According to DFT (r2SCAN), NbSbO4 [Pnna] (remark: has imaginary modes) has a softest phonon mode frequency (negative if unstable) of -39 cm⁻¹ and a maximum phonon frequency of 917 cm⁻¹.
According to r2SCAN + spin-orbit coupling, negative charge carriers (e⁻) in orthorhombic Li2CdGeO4 [Pmn21] has a Seebeck coefficient S at T = 900 K and doping concentration 1e+18 cm⁻³ of -510 μV K⁻¹, a Seebeck coefficient S at T = 900 K and doping concentration 1e+19 cm⁻³ of -314 μV K⁻¹ and a Seebeck coefficient S at T = 900 K and doping concentration 1e+20 cm⁻³ of -137 μV K⁻¹.
According to r2SCAN+rVV10, trigonal AlSiAsSe [P3m1] has a √⟨u_c²⟩ of Se at 298 K of 0.129 Å and an rms thermal displacement of Se atoms normal to the c axis at 298 K of 0.094 Å.
At the r2SCAN+rVV10 level, Ba2ZnSbAs [P21/m] (at 300 K) shows a median speed of heat-carrying phonons along the highest-κ direction of 1.3 km s⁻¹ and a median τ of heat-carrying phonons along the κ_max direction of 7.9 ps.
According to r2SCAN+U and HSE06, orthorhombic Bi2VO5 [Ama2] (remark: has imaginary modes) has a high-frequency dielectric constant ε∞ of 5.56, a refr. index of 2.36, a birefringence of 0.085, a reflectivity below the band gap of 0.163, an electronic part of the polarisability (αel) of 16.1 Å³ per formula unit and a highest LO frequency of the IR-active modes of 949 cm⁻¹.
At the DFT (r2SCAN) level, tetragonal CaRh2P2 [I4/mmm] (remark: without LO-TO splitting) shows a maximum zone-center phonon frequency (no LO-TO splitting) of 409 cm⁻¹.
According to r2SCAN+rVV10 and r2SCAN, monoclinic TeSe2 [P21] has a piezoelectric stress coefficient e33 maximized over crystal orientation of 1.95 C/m², an effective d33 along the optimum direction of 109 pC/N, a max. piezo charge constant d (shear mode) of 147 pC/N, a magnitude of the hydrostatic piezoelectric coefficient dh of 49.0 pC/N, a maximum longitudinal piezoelectric voltage coefficient g33* of 250 mV m/N and a largest squared thickness coupling factor of 45.6 %.
At the DFT (r2SCAN) level, trigonal In2Ga4O9 [P-3c1] (at 300 kelvin) shows a grain-interior phonon thermal conductivity parallel to a at 100 nm grain size of 4.6 W m-1 K-1, a lattice contribution to the thermal conductivity along b within one grain of size 100 nm of 4.6 W m-1 K-1 and a grain-interior phonon thermal conductivity parallel to c at 100 nm grain size of 4.9 W m-1 K-1.
At the r2SCAN + spin-orbit coupling level, negative charge carriers (e⁻) in monoclinic SrNb2V2O11 [Cm] shows a Seebeck coefficient S at T = 600 K and doping concentration 1e+18 cm⁻³ of -683 μV K⁻¹, a Seebeck coefficient S at T = 600 K and doping concentration 1e+19 cm⁻³ of -485 μV K⁻¹, a Seebeck coefficient S at T = 600 K and doping concentration 1e+20 cm⁻³ of -297 μV K⁻¹ and a Seebeck coefficient S at T = 600 K and doping concentration 1e+21 cm⁻³ of -150 μV K⁻¹.
At the r2SCAN+U and r2SCAN+U+rVV10 level, triclinic C4H14N2O10Te2V2 [P-1] shows a high-frequency dielectric constant ε∞ of 3.47, a lattice contribution to the permittivity ε_latt of 6.07, a refr. index of 1.86, a birefringence of 0.232, a reflectivity below the band gap of 0.091 and an electronic part of the polarisability (αel) of 35.4 Å³ per formula unit.
At the DFT (r2SCAN) level, cubic MgTiIrAl [F-43m] shows an average frequency weighted by the Mg partial VDOS of 293 cm⁻¹, an average frequency weighted by the Ti partial VDOS of 258 cm⁻¹, an average frequency weighted by the Ir partial VDOS of 116 cm⁻¹ and an average frequency weighted by the Al partial VDOS of 293 cm⁻¹.
According to DFT (r2SCAN), monoclinic Mg3Al14O24 [Cm] has a mean force-constant self-term for Mg of 231 N/m, a mean force-constant self-term for Al of 360 N/m and a mean force-constant self-term for O of 292 N/m.
At the DFT (r2SCAN) level, orthorhombic CaMgAu [Pnma] shows an average frequency weighted by the Ca partial VDOS of 152 cm⁻¹, an average frequency weighted by the Mg partial VDOS of 204 cm⁻¹ and an average frequency weighted by the Au partial VDOS of 66 cm⁻¹.
At the r2SCAN+U level, BaV10O15 [Cmce] shows a root-mean-square displacement of Ba along one axis at 298 K of 0.094 Å, a root-mean-square displacement of V along one axis at 298 K of 0.059 Å and a root-mean-square displacement of O along one axis at 298 K of 0.068 Å.
At the hybrid DFT (HSE06) level, tetragonal Sr5Bi2OS [P4/mmm] shows a high-frequency dielectric constant ε∞ of 6.87, a refr. index of 2.62, a birefringence of 0.108, a reflectivity below the band gap of 0.201 and an electronic part of the polarisability (αel) of 44.2 Å³ per formula unit.
According to r2SCAN + spin-orbit coupling, negative charge carriers (e⁻) in monoclinic Zn2Ta2O7 [C2/m] has a Seebeck coefficient S at T = 600 K and doping concentration 1e+18 cm⁻³ of -637 μV K⁻¹, a Seebeck coefficient S at T = 600 K and doping concentration 1e+19 cm⁻³ of -440 μV K⁻¹, a Seebeck coefficient S at T = 600 K and doping concentration 1e+20 cm⁻³ of -247 μV K⁻¹ and a Seebeck coefficient S at T = 600 K and doping concentration 1e+21 cm⁻³ of -88 μV K⁻¹.